[r2SCAN+U] monoclinic NaSmCoWO6 (P21): net non-4f magnetic moment = 0.00 μB per formula unit
[r2SCAN+U] tetragonal Ba5Sm8Mn4O21 (I4/m): net non-4f magnetic moment = 0.00 μB per formula unit
[r2SCAN+U] monoclinic Ba3Er2Cu2PtO10 (C2/m): net non-4f magnetic moment = 0.00 μB per formula unit
[DFT-r2SCAN] hexagonal HoMn6Sn6 (P6/mmm): net non-4f magnetic moment = 0.00 μB per formula unit
[DFT-r2SCAN] Pr6Fe13Ag (I4/mcm): net non-4f magnetic moment = 0.00 μB per formula unit
[r2SCAN+rVV10] Nd6RuBr10 (P-1): net non-4f magnetic moment = 0.00 μB per formula unit
[DFT-r2SCAN] PrCo3Ga2 (P6/mmm): net non-4f magnetic moment = 0.00 μB per formula unit
[DFT-r2SCAN] tetragonal HoFe2Ge2 (I4/mmm): net non-4f magnetic moment = 5.27 μB per formula unit, magnetization μ₀M without 4f moments = 0.75 T, percent spin polarization at the Fermi level excluding 4f moments = -4
[DFT-r2SCAN] monoclinic Sm2Cr2C3 (C2/m): net non-4f magnetic moment = 0.00 μB per formula unit
[r2SCAN+rVV10] orthorhombic Tb8CrTe13Cl (Cmc21): net non-4f magnetic moment = 2.99 μB per formula unit, magnetization μ₀M without 4f moments = 0.053 T, percent spin polarization at the Fermi level excluding 4f moments = 20
[DFT-r2SCAN] TbCmV2O8 (I-4m2): net non-4f magnetic moment = 7 μB per formula unit, magnetization μ₀M without 4f moments = 0.49 T
[r2SCAN+U] Ba2DyUO6 (I4/m): net non-4f magnetic moment = 0.00 μB per formula unit